{"formula": "MgTi2Ir2Co2Al", "sg": "P-4m2", "xc": "DFT-PBEsol", "electronic density of states near the Fermi level (within about 0.4 eV) [states/eV per atom]": 0.441, "spin polarization P close to the Fermi level [%]": 41.26, "largest atomic spin magnetic moment [μ_B]": 0.585}
{"formula": "SrZnIn2Sn", "sg": "I4mm", "xc": "DFT-r2SCAN", "unit-cell edge length a [Å]": 4.780, "c lattice constant [Å]": 11.63, "mass density [g cm⁻³]": 6.268, "mean distance to the closest neighbouring atom [Å]": 2.861, "shortest interatomic contact [Å]": 2.621}
{"formula": "KLiZnTe2", "sg": "I-4m2", "xc": "HSEsol", "calculated E_g [eV]": 2.3}
{"formula": "RbVO3", "sg": "Pbcm", "case": "(010) surface, 17.0 Å film", "xc": "DFT-PBEsol", "surface formation energy [J m⁻²]": 0.2}
{"formula": "V8W", "sg": "I4/mmm", "xc": "HSEsol", "electronic density of states near the Fermi level (within about 0.4 eV) [states/eV per atom]": 1.044}
{"formula": "Ti3MoCo2Si3", "sg": "Amm2", "case": "(010) surface, 16.1-Å-thick slab", "xc": "DFT-PBEsol", "surface formation energy [J m⁻²]": 2.9}
{"formula": "RbTlIn2ICl3", "sg": "Pm", "xc": "DFT-PBEsol", "highest Γ-point phonon frequency of the simulation cell [cm^-1]": 137.2}
{"formula": "NaCdAs", "sg": "Pnma", "case": "(001) surface, 4.0 Å film", "xc": "SG4", "remark": "doubtful: it includes the strain energy of another functional's geometry", "surface formation energy [J m⁻²]": 0.5}
{"formula": "LaRuCoB2", "sg": "I-4m2", "case": "(100) surface, 5.6-Å-thick slab", "xc": "BEEF-vdW", "remark": "doubtful: it includes the strain energy of another functional's geometry", "surface formation energy [J m⁻²]": 2.2}
{"formula": "In2Al3P3As2", "sg": "Imm2", "case": "(010) surface, 8.1-Å-thick slab", "xc": "DFT-PBEsol", "EA [eV]": 4.3}
{"formula": "Ga3Al2As4Sb", "sg": "Cm", "case": "(010) surface, 4.1 Å film", "xc": "DFT-PBEsol", "ionization potential (IP) [eV]": 5.3}
{"formula": "Hf3Zr2CN4", "sg": "R3m", "case": "neutral Zr vacancy (site 1 of 2), 30-atom cell, from the pure elements", "xc": "DFT-HSE06", "remark": "doubtful: it includes the strain energy of another functional's geometry", "defect formation enthalpy ΔH_f [eV]": 2.8}
{"formula": "CaTiPbO5", "sg": "P-1", "xc": "MACE-MPA-0+D3(BJ) (machine-learned potential)", "Debye temperature from elastic wave velocities [K]": 430.0}
{"formula": "Sr2Y2Cu2SeSTe4", "sg": "Amm2", "xc": "DFT-r2SCAN", "median of the optical transition energies [eV]": 4.591, "E_mix (ref. SrYCuSeTe2 and SrYCuSTe2, both Cmcm) [meV per atom]": 0.553}
{"formula": "Sc4AgZnGa2", "sg": "R-3m", "case": "neutral gallium vacancy defect (Vac(Ga)), 32-atom cell, chemical potentials of the pure elements", "xc": "MACE-MPA-0 (machine-learned potential)", "defect formation enthalpy ΔH_f [eV]": 2.2}
{"formula": "FeCo5Al6", "sg": "Cmmm", "xc": "EV93", "electronic density of states near the Fermi level (within about 0.4 eV) [states/eV per atom]": 0.399}